Calculations on the reaction Ru(EtCp)* → Ru(cyclo[C(CH2CH2)CHCHCHCH])* + H* on Ru(10-11) with harmonic transition-state theory on rev-vdW-DF2 (remark: this method missed its lab check on barriers) yield a log10 k<sub>fwd</sub> (s⁻¹) at 200 °C of 7.0, a log10 k<sub>fwd</sub> (s⁻¹) at 300 °C of 7.9, a log10 k<sub>fwd</sub> (s⁻¹) at 400 °C of 8.6 and a log10(k<sub>rev</sub>/s⁻¹) at 300 °C, per site at unit coverages of 5.6.

Calculations on H<sub>2</sub>* → 2 H* on Cp-precovered Mo(110) (2.3 Cp/nm²) (A = 1.75 nm²) with harmonic transition-state theory on RPBE//rev-vdW-DF2 (remark: an adsorbed state may be short-lived) yield a log10 k<sub>fwd</sub> (s⁻¹) at 200 °C of 13.0, a log10 k<sub>fwd</sub> (s⁻¹) at 300 °C of 13.1 and a log10 k<sub>fwd</sub> (s⁻¹) at 400 °C of 13.1.

Calculations on cyclo[CH<sub>2</sub>CHCHCHCH<sub>2</sub>CHCHCH](ads) + O(ads) → cyclo[CCHCH<sub>2</sub>CHCHCHCH<sub>2</sub>CH](ads) + OH(ads) on Rh(111) with harmonic transition-state theory on optB88-vdW//rev-vdW-DF2 (remark: the same calculation in rev-vdW-DF2 missed its lab check on barriers) yield a log10 of the site-normalized forward rate constant in s⁻¹ at unit coverages, 200 °C of -2.6, a log10 of the site-normalized forward rate constant in s⁻¹ at unit coverages, 300 °C of 0.2, a log10 of the site-normalized forward rate constant in s⁻¹ at unit coverages, 400 °C of 2.1 and a log10(k<sub>rev</sub>/s⁻¹) at 300 °C, per site at unit coverages of 2.8.

Calculations on the cleavage of adsorbed SiFN(CH<sub>3</sub>)<sub>2</sub> into adsorbed SiN(CH<sub>3</sub>)<sub>2</sub> and one F adatom on the Si-terminated (021) face of TiSi<sub>2</sub> in the C49 structure (lattice constants ordered a < c < b) with harmonic transition-state theory on optB88-vdW//rev-vdW-DF2 (remark: the same calculation in rev-vdW-DF2 missed its lab check on barriers) yield a log10 k<sub>fwd</sub> (s⁻¹) at 200 °C of 5.5, a log10 k<sub>fwd</sub> (s⁻¹) at 300 °C of 7.1, a log10 k<sub>fwd</sub> (s⁻¹) at 400 °C of 8.1 and a log10(k<sub>rev</sub>/s⁻¹) at 300 °C, per site at unit coverages of 5.0.

With harmonic transition-state theory on optB88-vdW//rev-vdW-DF2, we obtain for the reaction SiF2CH3* → CH3* + SiF2* on Ir(111) (remark: the same calculation in rev-vdW-DF2 missed its lab check on barriers) a log10 k<sub>fwd</sub> (s⁻¹) at 200 °C of 6.8, a log10 k<sub>fwd</sub> (s⁻¹) at 300 °C of 7.7, a log10 k<sub>fwd</sub> (s⁻¹) at 400 °C of 8.4 and a log10(k<sub>rev</sub>/s⁻¹) at 300 °C, per site at unit coverages of 5.5.